Relaxed structures from a DFT study of Cl substituting for Ti at the coincidence interface of C54 TiSi2(001) with N-terminated TiN(111)

They can include metastable forms and reference structures, such as a clean host or a free molecule. Learned potentials proposed many of the starting structures, and made any amorphous part.

A periodic cell (ClN76Si80Ti96), relaxed in r2SCAN with the first 59 atoms held:
253
Lattice="11.873 4.1324 0 2.3153 12.3972 0 0.3063 0.0938 21.0042" pbc="T T T"
Ti 1.578 0.713 17.341
Ti 7.681 5.336 17.333
Ti 9.275 7.725 17.336
Ti 6.421 7.929 17.324
Ti 3.5 8.15 17.324
Ti 5.175 10.5 17.3
Ti 6.746 12.921 17.267
Ti 6.043 2.951 17.36
Ti 3.167 3.127 17.389
Ti 10.599 5.1 17.385
Ti 4.798 5.538 17.368
Ti 1.856 5.755 17.435
Ti 12.162 7.48 17.368
Ti 10.864 10.109 17.398
Ti 7.993 10.312 17.367
Ti 2.295 10.737 17.427
Ti 12.488 12.507 17.434
Ti 9.603 12.75 17.401
Ti 11.27 15.127 17.386
N 4.554 2.164 18.408
N 10.671 6.753 18.432
N 7.794 7.007 18.414
N 2.052 7.411 18.446
N 1.678 2.338 18.463
N 6.182 4.607 18.523
N 6.521 9.55 18.486
N 5.36 12.186 18.52
N 9.073 4.479 18.644
N 9.327 9.389 18.632
N 3.772 9.729 18.599
N 10.901 11.841 18.568
N 8.017 12.063 18.587
N 9.78 14.42 18.577
N 14.333 16.489 18.624
N 12.162 9.112 18.674
N 12.675 14.261 18.685
N 3.288 4.793 19.037
N 4.884 7.175 19.005
Ti 4.228 11.303 19.947
Si 6.691 12.444 19.869
Si 4.202 8.616 19.964
Ti 9.151 11.1 19.983
Si 9.044 5.598 20.117
Ti 6.818 7.095 20.14
Ti 11.35 15.359 20.13
Si 1.913 1.937 20.195
Ti 4.386 2.995 20.168
Si 6.701 4.378 20.225
Si 4.327 5.831 20.167
Ti 11.506 7.205 20.189
Si 9.211 8.439 20.199
Si 6.61 9.917 20.213
Si 9.079 14.273 20.209
Si 11.72 4.642 20.271
Ti 1.909 7.104 20.342
Si 11.635 9.757 20.302
Si 11.436 12.152 20.262
Si 13.279 13.705 20.264
Si 2.072 4.324 20.4
Ti 2.8 9.083 1.186
Ti 7.598 9.083 1.242
Si 5.208 10.579 1.247
Si 7.572 11.813 1.193
Ti 5.257 13.272 1.159
Ti 5.244 5.026 1.291
Ti 9.99 4.979 1.283
Si 5.204 7.74 1.292
Si 9.986 10.436 1.335
Si 2.764 11.789 1.256
Ti 9.955 13.226 1.252
Si 12.354 14.7 1.323
Si 0.562 2.316 1.398
Si 5.286 2.285 1.365
Si 2.909 3.622 1.392
Si 7.567 3.583 1.359
Si 2.941 6.349 1.353
Si 7.701 6.389 1.371
Si 9.949 7.692 1.389
Ti 12.414 9.111 1.457
Si 12.289 11.779 1.496
Si 5.197 11.898 3.324
Ti 0.471 0.84 3.391
Si 2.859 2.212 3.401
Si 5.204 3.611 3.444
Si 2.828 7.732 3.418
Ti 5.243 9.155 3.386
Si 2.879 10.498 3.384
Si 7.671 10.507 3.367
Si 9.985 11.823 3.446
Ti 7.591 13.217 3.37
Si 9.907 3.599 3.466
Ti 2.871 5.006 3.507
Ti 7.591 4.988 3.515
Si 5.29 6.448 3.455
Si 10.001 6.393 3.477
Si 7.6 7.728 3.475
Si 12.327 7.702 3.549
Ti 10.007 9.107 3.521
Ti 12.313 13.275 3.474
Si 9.957 14.637 3.47
Si 12.431 10.519 3.564
Si 4.205 1.829 5.37
Si 3.955 12.44 5.361
Si 11.125 5.537 5.525
Si 1.818 8.636 5.5
Si 6.519 8.556 5.537
Si 4.031 9.838 5.498
Ti 6.383 11.275 5.457
Si 8.769 12.396 5.518
Si 8.848 4.346 5.623
Si 4.126 4.421 5.631
Si 1.605 5.509 5.642
Si 6.338 5.712 5.649
Ti 4.054 7.182 5.627
Si 11.136 13.938 5.624
Ti 13.518 15.318 5.58
Ti 1.673 2.856 5.664
Ti 6.434 3.056 5.662
Ti 8.855 7.105 5.693
Si 11.243 8.56 5.671
Si 8.769 9.937 5.663
Ti 11.251 11.164 5.687
Si 5.398 13.241 7.027
Si 1.8 7.24 7.398
Si 9.13 13.717 7.41
Si 11.017 6.978 7.485
Ti 3.993 11.284 7.645
Si 11.18 4.171 7.701
Ti 6.399 7.195 7.726
Si 8.473 8.659 7.745
Si 6.478 10.059 7.691
Si 8.845 5.618 7.82
Si 3.887 6.065 7.833
Si 4.431 8.776 7.805
Si 11.183 12.624 7.761
Si 13.449 14.05 7.843
Ti 11.102 15.338 7.81
Si 4.421 3.637 7.913
Si 1.872 4.05 7.913
Si 6.684 4.553 7.931
Si 1.253 1.533 8.28
Si 11.52 10.32 8.317
Cl 7.547 13.081 8.828
Si 9.563 9.708 9.521
Si 7.944 6.884 9.579
Si 3.254 9.729 9.573
Ti 1.873 5.808 9.845
Ti 10.493 5.127 9.945
Si 5.688 8.194 9.897
Si 7.399 10.651 9.907
Ti 12.569 12.558 9.915
Ti 6.072 2.92 9.959
Ti 3.17 3.097 10.036
Ti 4.977 5.488 9.961
Ti 12.172 7.488 9.982
Si 3.862 12.195 10.024
Ti 9.69 12.595 9.953
Si 11.305 15.128 10.27
N 6.514 9.473 10.926
N 3.328 4.827 11.049
N 10.713 6.73 11.121
N 4.97 7.21 11.149
N 1.999 7.42 11.108
N 12.324 9.128 11.133
N 9.815 14.365 11.126
N 14.315 16.556 11.08
N 4.57 2.227 11.156
N 1.675 2.469 11.2
N 9.116 4.272 11.204
N 6.219 4.54 11.173
N 9.43 9.335 11.227
N 8.105 11.827 11.155
N 11.024 11.796 11.177
N 5.152 12.175 11.192
N 12.533 14.187 11.203
N 7.848 6.943 11.264
N 3.6 9.784 11.282
Ti 3.069 1.472 12.32
Ti 3.358 6.496 12.272
Ti 10.833 8.397 12.321
Ti 12.335 10.803 12.308
Ti 8.203 13.62 12.325
Ti 7.533 3.656 12.406
Ti 4.665 3.895 12.416
Ti 1.853 4.13 12.396
Ti 12.127 5.827 12.388
Ti 9.261 6.001 12.35
Ti 6.327 6.186 12.39
Ti 7.939 8.611 12.384
Ti 4.982 8.855 12.43
Ti 2.095 9.036 12.364
Ti 9.536 11.007 12.391
Ti 6.565 11.285 12.372
Ti 3.716 11.444 12.48
Ti 11.087 13.404 12.473
Ti 12.824 15.786 12.455
N 6.054 2.909 13.618
N 3.173 3.143 13.639
N 10.598 5.083 13.63
N 7.708 5.294 13.638
N 4.781 5.541 13.62
N 1.907 5.772 13.624
N 12.196 7.503 13.626
N 9.307 7.688 13.609
N 6.411 7.904 13.605
N 3.502 8.118 13.618
N 10.905 10.077 13.643
N 8.009 10.293 13.594
N 5.136 10.507 13.629
N 12.496 12.467 13.648
N 9.605 12.697 13.636
N 6.739 12.923 13.605
N 1.572 0.751 13.652
N 2.25 10.702 13.679
N 11.27 15.095 13.672
Ti 4.916 7.175 14.849
Ti 8.144 11.952 14.835
Ti 5.243 12.177 14.841
Ti 4.558 2.213 14.85
Ti 1.678 2.429 14.887
Ti 11.927 4.143 14.924
Ti 9.078 4.361 14.884
Ti 6.178 4.579 14.92
Ti 3.305 4.82 14.905
Ti 10.67 6.755 14.872
Ti 7.773 6.962 14.851
Ti 2.023 7.39 14.916
Ti 12.286 9.155 14.894
Ti 9.402 9.371 14.87
Ti 6.519 9.572 14.864
Ti 3.635 9.805 14.879
Ti 11.012 11.76 14.926
Ti 12.647 14.147 14.917
Ti 9.762 14.373 14.888
N 3.059 1.483 16.083
N 7.573 3.641 16.125
N 4.666 3.874 16.129
N 1.798 4.096 16.14
N 12.068 5.815 16.118
N 9.187 6.037 16.122
N 6.273 6.244 16.117
N 10.787 8.448 16.116
N 7.892 8.642 16.084
N 5.022 8.836 16.082
N 9.499 11.048 16.149
N 6.643 11.243 16.058
N 3.768 11.455 16.132
N 8.257 13.662 16.084
N 3.399 6.465 16.151
N 2.131 9.069 16.157
N 12.391 10.823 16.17
N 11.127 13.442 16.158
N 12.771 15.812 16.159

A periodic cell (ClN76Si80Ti96), relaxed in r2SCAN with the first 59 atoms held:
253
Lattice="11.873 4.1324 0 2.3153 12.3972 0 0.3063 0.0938 21.0042" pbc="T T T"
Ti 1.578 0.713 17.341
Ti 7.681 5.336 17.333
Ti 9.275 7.725 17.336
Ti 6.421 7.929 17.324
Ti 3.5 8.15 17.324
Ti 5.175 10.5 17.3
Ti 6.746 12.921 17.267
Ti 6.043 2.951 17.36
Ti 3.167 3.127 17.389
Ti 10.599 5.1 17.385
Ti 4.798 5.538 17.368
Ti 1.856 5.755 17.435
Ti 12.162 7.48 17.368
Ti 10.864 10.109 17.398
Ti 7.993 10.312 17.367
Ti 2.295 10.737 17.427
Ti 12.488 12.507 17.434
Ti 9.603 12.75 17.401
Ti 11.27 15.127 17.386
N 4.554 2.164 18.408
N 10.671 6.753 18.432
N 7.794 7.007 18.414
N 2.052 7.411 18.446
N 1.678 2.338 18.463
N 6.182 4.607 18.523
N 6.521 9.55 18.486
N 5.36 12.186 18.52
N 9.073 4.479 18.644
N 9.327 9.389 18.632
N 3.772 9.729 18.599
N 10.901 11.841 18.568
N 8.017 12.063 18.587
N 9.78 14.42 18.577
N 14.333 16.489 18.624
N 12.162 9.112 18.674
N 12.675 14.261 18.685
N 3.288 4.793 19.037
N 4.884 7.175 19.005
Ti 4.228 11.303 19.947
Si 6.691 12.444 19.869
Si 4.202 8.616 19.964
Ti 9.151 11.1 19.983
Si 9.044 5.598 20.117
Ti 6.818 7.095 20.14
Ti 11.35 15.359 20.13
Si 1.913 1.937 20.195
Ti 4.386 2.995 20.168
Si 6.701 4.378 20.225
Si 4.327 5.831 20.167
Ti 11.506 7.205 20.189
Si 9.211 8.439 20.199
Si 6.61 9.917 20.213
Si 9.079 14.273 20.209
Si 11.72 4.642 20.271
Ti 1.909 7.104 20.342
Si 11.635 9.757 20.302
Si 11.436 12.152 20.262
Si 13.279 13.705 20.264
Si 2.072 4.324 20.4
Ti 2.784 9.052 1.189
Ti 7.585 9.051 1.246
Si 7.55 11.795 1.207
Ti 5.233 13.239 1.187
Ti 9.973 4.937 1.281
Ti 5.226 4.988 1.29
Si 2.928 6.326 1.34
Si 5.183 7.713 1.28
Si 9.97 10.423 1.337
Si 5.201 10.562 1.262
Si 2.752 11.767 1.271
Ti 9.929 13.186 1.264
Si 12.338 14.668 1.326
Si 5.266 2.223 1.361
Si 0.549 2.251 1.42
Si 7.549 3.538 1.354
Si 2.888 3.57 1.384
Si 7.679 6.348 1.356
Si 9.941 7.639 1.38
Ti 12.396 9.073 1.464
Si 12.272 11.751 1.495
Si 5.177 3.523 3.427
Si 5.264 6.406 3.444
Si 2.793 7.683 3.428
Si 7.597 7.663 3.442
Ti 5.213 9.099 3.382
Si 2.87 10.456 3.399
Si 7.628 10.475 3.365
Si 5.137 11.832 3.369
Ti 7.56 13.184 3.416
Ti 0.473 0.781 3.453
Si 2.873 2.202 3.454
Si 9.893 3.557 3.467
Ti 7.572 4.939 3.49
Ti 2.802 4.97 3.458
Si 10.001 6.334 3.476
Ti 9.988 9.056 3.479
Si 9.943 11.776 3.479
Ti 12.303 13.243 3.471
Si 9.945 14.605 3.47
Si 12.3 7.643 3.561
Si 12.382 10.5 3.569
Si 4.193 4.584 5.387
Si 6.443 8.399 5.493
Si 1.788 8.564 5.496
Si 4.018 9.784 5.528
Si 8.761 9.767 5.542
Ti 6.409 11.162 5.497
Si 4.055 12.512 5.543
Si 6.241 13.714 5.496
Si 8.776 4.227 5.625
Si 11.072 5.471 5.552
Si 11.203 8.493 5.634
Si 8.779 12.536 5.572
Si 11.091 13.862 5.63
Ti 13.491 15.245 5.565
Ti 1.665 2.814 5.691
Ti 6.349 2.876 5.664
Si 1.562 5.473 5.658
Si 6.391 5.611 5.654
Ti 8.793 6.963 5.675
Ti 4.019 7.104 5.671
Ti 11.175 11.088 5.729
Si 4.009 3.038 7.02
Si 10.827 6.96 7.48
Si 1.791 7.229 7.459
Si 6.332 9.68 7.503
Si 11.065 4.058 7.688
Ti 6.327 7.064 7.72
Si 8.484 8.489 7.659
Ti 8.734 11.069 7.685
Ti 3.938 11.213 7.667
Si 1.717 4.091 7.849
Si 3.781 5.754 7.809
Si 11.034 12.623 7.755
Si 8.866 13.758 7.769
Si 13.436 13.966 7.827
Ti 11.071 15.241 7.818
Si 6.399 4.347 7.911
Si 8.592 5.452 7.855
Si 4.23 8.577 7.883
Si 6.328 11.962 8.008
Si 1.031 1.469 8.114
Si 11.453 10.324 8.322
Cl 3.89 2.263 9.001
Si 9.551 9.484 9.502
Si 8.048 6.97 9.557
Si 3.203 9.767 9.599
Ti 10.505 5.134 9.926
Ti 1.914 5.769 9.876
Si 5.747 8.208 9.864
Si 7.384 10.869 9.856
Ti 12.577 12.543 9.906
Ti 4.924 5.536 10.046
Ti 12.246 7.435 10.012
Si 3.892 12.275 9.976
Ti 9.665 12.641 9.983
Ti 6.022 2.871 10.093
Si 11.316 15.149 10.279
N 6.54 9.556 10.787
N 12.008 4.175 11.059
N 3.354 4.896 11.1
N 10.724 6.739 11.103
N 4.998 7.241 11.135
N 2.002 7.419 11.097
N 12.352 9.117 11.125
N 8.104 11.914 11.114
N 9.826 14.395 11.143
N 1.666 2.459 11.216
N 9.117 4.285 11.202
N 6.203 4.552 11.179
N 7.843 6.972 11.249
N 9.426 9.359 11.211
N 11.028 11.815 11.174
N 5.146 12.231 11.189
N 12.541 14.197 11.193
N 3.611 9.806 11.287
N 4.664 2.231 11.361
Ti 3.071 1.541 12.275
Ti 1.89 4.126 12.334
Ti 9.258 6.019 12.336
Ti 3.351 6.572 12.31
Ti 10.852 8.399 12.305
Ti 12.347 10.798 12.305
Ti 7.53 3.674 12.424
Ti 4.637 3.926 12.394
Ti 12.096 5.821 12.405
Ti 6.34 6.209 12.402
Ti 7.932 8.642 12.364
Ti 4.988 8.875 12.403
Ti 2.091 9.049 12.351
Ti 9.561 11.024 12.373
Ti 6.572 11.32 12.357
Ti 8.253 13.607 12.403
Ti 12.835 15.799 12.444
Ti 3.723 11.474 12.454
Ti 11.097 13.422 12.472
N 1.577 0.764 13.641
N 3.173 3.15 13.636
N 10.588 5.095 13.629
N 7.713 5.314 13.641
N 4.794 5.559 13.631
N 1.913 5.775 13.611
N 12.195 7.511 13.618
N 9.305 7.706 13.595
N 6.415 7.932 13.598
N 3.515 8.153 13.629
N 10.907 10.084 13.629
N 8.01 10.312 13.576
N 5.139 10.532 13.617
N 12.508 12.474 13.647
N 6.736 12.932 13.614
N 6.073 2.932 13.651
N 2.256 10.719 13.672
N 9.634 12.693 13.664
N 11.281 15.104 13.677
Ti 4.571 2.221 14.85
Ti 7.769 6.979 14.845
Ti 4.927 7.193 14.849
Ti 8.15 11.951 14.837
Ti 5.246 12.2 14.84
Ti 1.676 2.435 14.875
Ti 11.925 4.159 14.921
Ti 9.085 4.376 14.87
Ti 6.188 4.589 14.936
Ti 3.308 4.828 14.894
Ti 10.664 6.763 14.874
Ti 2.039 7.395 14.916
Ti 12.29 9.163 14.882
Ti 9.403 9.383 14.854
Ti 6.522 9.592 14.856
Ti 3.636 9.817 14.867
Ti 11.019 11.77 14.927
Ti 12.657 14.152 14.923
Ti 9.781 14.377 14.91
N 3.06 1.493 16.081
N 7.579 3.645 16.127
N 4.667 3.879 16.129
N 1.799 4.101 16.135
N 12.068 5.824 16.114
N 9.185 6.044 16.12
N 6.274 6.253 16.117
N 3.404 6.469 16.149
N 10.788 8.456 16.11
N 7.894 8.65 16.079
N 5.025 8.846 16.079
N 6.643 11.251 16.055
N 3.767 11.46 16.128
N 8.261 13.666 16.086
N 2.137 9.073 16.154
N 12.399 10.825 16.167
N 9.505 11.049 16.151
N 11.137 13.442 16.165
N 12.771 15.817 16.159

A periodic cell (N76Si80Ti97), relaxed in r2SCAN with the first 59 atoms held:
253
Lattice="11.873 4.1324 0 2.3153 12.3972 0 0.3063 0.0938 21.0042" pbc="T T T"
Ti 1.578 0.713 17.341
Ti 7.681 5.336 17.333
Ti 9.275 7.725 17.336
Ti 6.421 7.929 17.324
Ti 3.5 8.15 17.324
Ti 5.175 10.5 17.3
Ti 6.746 12.921 17.267
Ti 6.043 2.951 17.36
Ti 3.167 3.127 17.389
Ti 10.599 5.1 17.385
Ti 4.798 5.538 17.368
Ti 1.856 5.755 17.435
Ti 12.162 7.48 17.368
Ti 10.864 10.109 17.398
Ti 7.993 10.312 17.367
Ti 2.295 10.737 17.427
Ti 12.488 12.507 17.434
Ti 9.603 12.75 17.401
Ti 11.27 15.127 17.386
N 4.554 2.164 18.408
N 10.671 6.753 18.432
N 7.794 7.007 18.414
N 2.052 7.411 18.446
N 1.678 2.338 18.463
N 6.182 4.607 18.523
N 6.521 9.55 18.486
N 5.36 12.186 18.52
N 9.073 4.479 18.644
N 9.327 9.389 18.632
N 3.772 9.729 18.599
N 10.901 11.841 18.568
N 8.017 12.063 18.587
N 9.78 14.42 18.577
N 14.333 16.489 18.624
N 12.162 9.112 18.674
N 12.675 14.261 18.685
N 3.288 4.793 19.037
N 4.884 7.175 19.005
Ti 4.228 11.303 19.947
Si 6.691 12.444 19.869
Si 4.202 8.616 19.964
Ti 9.151 11.1 19.983
Si 9.044 5.598 20.117
Ti 6.818 7.095 20.14
Ti 11.35 15.359 20.13
Si 1.913 1.937 20.195
Ti 4.386 2.995 20.168
Si 6.701 4.378 20.225
Si 4.327 5.831 20.167
Ti 11.506 7.205 20.189
Si 9.211 8.439 20.199
Si 6.61 9.917 20.213
Si 9.079 14.273 20.209
Si 11.72 4.642 20.271
Ti 1.909 7.104 20.342
Si 11.635 9.757 20.302
Si 11.436 12.152 20.262
Si 13.279 13.705 20.264
Si 2.072 4.324 20.4
Ti 2.787 9.051 1.2
Si 7.548 11.807 1.221
Ti 5.233 13.233 1.177
Ti 9.969 4.932 1.283
Ti 5.222 4.976 1.303
Si 5.186 7.696 1.308
Ti 7.581 9.05 1.257
Si 9.974 10.419 1.349
Si 5.206 10.559 1.277
Si 2.749 11.765 1.274
Ti 9.929 13.184 1.268
Si 12.338 14.657 1.343
Si 0.545 2.244 1.412
Si 5.265 2.242 1.405
Si 7.542 3.529 1.372
Si 2.881 3.577 1.398
Si 2.922 6.315 1.368
Si 7.676 6.348 1.372
Si 9.934 7.647 1.382
Ti 12.39 9.08 1.453
Si 12.271 11.758 1.507
Si 2.879 2.186 3.435
Si 2.796 7.687 3.443
Ti 5.209 9.098 3.41
Si 2.874 10.466 3.411
Si 7.615 10.485 3.372
Si 5.13 11.849 3.388
Ti 0.479 0.785 3.461
Si 5.152 3.553 3.51
Si 9.888 3.554 3.48
Ti 2.84 4.948 3.522
Ti 7.57 4.934 3.516
Si 9.994 6.338 3.472
Si 5.252 6.367 3.476
Si 7.57 7.662 3.469
Si 12.307 7.653 3.511
Ti 9.992 9.05 3.509
Si 9.949 11.779 3.478
Ti 7.546 13.193 3.467
Ti 12.314 13.232 3.514
Si 9.941 14.589 3.497
Si 12.4 10.486 3.583
Si 11.043 5.435 5.526
Si 3.999 9.794 5.54
Si 8.729 9.795 5.518
Ti 6.404 11.217 5.517
Si 3.933 1.478 5.576
Ti 1.596 2.869 5.618
Si 8.769 4.225 5.649
Si 1.586 5.492 5.637
Si 6.288 5.553 5.644
Ti 4.028 7.075 5.641
Si 6.43 8.431 5.554
Si 1.808 8.524 5.581
Si 8.795 12.526 5.585
Si 4.072 12.6 5.591
Ti 13.485 15.226 5.579
Ti 6.351 2.855 5.702
Si 3.964 4.278 5.75
Ti 8.788 6.958 5.672
Si 11.24 8.451 5.659
Ti 11.152 11.068 5.738
Si 11.085 13.838 5.683
Si 10.915 6.866 7.493
Si 8.353 8.541 7.572
Si 6.313 9.877 7.602
Si 13.3 11.28 7.555
Si 4.589 2.647 7.726
Si 11.14 4.091 7.702
Ti 6.324 7.022 7.715
Ti 8.783 11.042 7.703
Ti 3.975 11.216 7.665
Si 3.673 5.938 7.837
Si 4.308 8.598 7.841
Si 11.075 12.496 7.824
Si 8.921 13.73 7.801
Si 13.436 14.005 7.848
Ti 11.097 15.237 7.831
Si 1.25 1.501 7.873
Si 2.363 3.754 7.947
Si 6.475 4.37 7.915
Si 8.621 5.494 7.87
Si 6.419 12.358 7.888
Si 11.351 9.628 8.048
Si 8.113 7.058 9.549
Si 9.504 9.344 9.506
Si 3.222 9.678 9.569
Ti 3.109 1.75 9.694
Si 7.402 10.87 9.817
Ti 10.463 5.142 9.913
Ti 1.943 5.755 9.883
Ti 12.267 7.466 9.909
Si 5.774 8.206 9.853
Ti 12.569 12.605 9.947
Ti 6.04 2.861 10.024
Ti 4.918 5.542 10.03
Si 3.778 12.148 9.965
Ti 9.683 12.628 9.991
Si 11.311 15.154 10.277
N 6.549 9.567 10.786
N 4.566 2.189 11.13
N 1.721 2.43 11.129
N 11.975 4.175 11.056
N 3.352 4.895 11.08
N 10.743 6.75 11.076
N 5.005 7.24 11.12
N 2.005 7.419 11.091
N 12.364 9.122 11.101
N 8.103 11.908 11.102
N 5.141 12.283 11.116
N 9.824 14.388 11.139
N 9.111 4.292 11.2
N 6.196 4.554 11.152
N 7.846 6.981 11.243
N 9.438 9.359 11.225
N 11.043 11.808 11.157
N 12.547 14.21 11.201
N 3.613 9.811 11.264
Ti 1.893 4.122 12.325
Ti 9.264 6.03 12.325
Ti 3.359 6.559 12.309
Ti 10.874 8.394 12.279
Ti 12.355 10.798 12.294
Ti 6.574 11.314 12.332
Ti 8.224 13.62 12.345
Ti 3.072 1.513 12.378
Ti 7.516 3.679 12.402
Ti 4.634 3.911 12.361
Ti 12.118 5.829 12.362
Ti 6.345 6.209 12.384
Ti 7.943 8.643 12.369
Ti 4.997 8.879 12.392
Ti 2.107 9.048 12.358
Ti 9.56 11.03 12.376
Ti 3.736 11.485 12.439
Ti 12.833 15.805 12.448
Ti 11.093 13.422 12.47
N 1.569 0.763 13.649
N 6.053 2.925 13.609
N 3.177 3.159 13.643
N 10.597 5.099 13.616
N 7.716 5.312 13.626
N 4.791 5.551 13.609
N 1.918 5.774 13.604
N 12.207 7.508 13.594
N 9.314 7.708 13.59
N 6.417 7.926 13.591
N 3.52 8.153 13.623
N 10.91 10.083 13.621
N 8.011 10.316 13.574
N 5.142 10.532 13.608
N 12.506 12.475 13.639
N 9.62 12.7 13.643
N 6.746 12.927 13.614
N 2.264 10.724 13.665
N 11.278 15.107 13.668
Ti 4.572 2.226 14.843
Ti 7.771 6.974 14.841
Ti 4.924 7.19 14.84
Ti 6.523 9.589 14.848
Ti 8.145 11.959 14.823
Ti 5.249 12.191 14.837
Ti 1.675 2.436 14.872
Ti 11.932 4.161 14.915
Ti 9.08 4.376 14.868
Ti 6.185 4.585 14.915
Ti 3.309 4.821 14.887
Ti 10.672 6.763 14.861
Ti 2.037 7.397 14.913
Ti 12.293 9.16 14.868
Ti 9.41 9.38 14.855
Ti 3.639 9.818 14.863
Ti 11.023 11.769 14.926
Ti 12.654 14.153 14.924
Ti 9.774 14.376 14.886
N 3.062 1.492 16.079
N 7.578 3.645 16.12
N 4.669 3.879 16.126
N 1.799 4.1 16.133
N 12.069 5.824 16.113
N 9.188 6.045 16.115
N 6.274 6.249 16.112
N 3.405 6.465 16.144
N 10.791 8.456 16.107
N 7.895 8.65 16.076
N 5.026 8.843 16.074
N 9.501 11.052 16.143
N 6.645 11.249 16.053
N 3.769 11.46 16.126
N 8.259 13.667 16.082
N 2.138 9.073 16.151
N 12.398 10.824 16.163
N 11.133 13.445 16.159
N 12.773 15.82 16.153
